First-principles data

At the r2SCAN ΔSCF level, Lu on Hf's site next to S on O's site in monoclinic HfO2 (P21/c) (charge -1, on the O site with 3 Hf at 2.04 to 2.14 Å, atom: Lu with 6 O at 2.14 to 2.33 Å and 1 S at 2.63 Å, part of the defect) (remark: such values missed their lab check, which had only other elements) shows a Lu 4d XPS chemical shift vs. Lu on the Hf site (q = -1) of 0.14 eV, an initial-state term of ΔEB(Lu 4d) (reference: Lu on the Hf site, defect charge -1) of 0.27 eV and a Lu 4d XPS shift due to final-state effects (referenced to lutetium substituting for hafnium in the -1 charge state) of -0.13 eV.